With r2SCAN, we obtain for CuReO4 [Pnma] a total magnetic moment per atom of 0.00 μB/atom.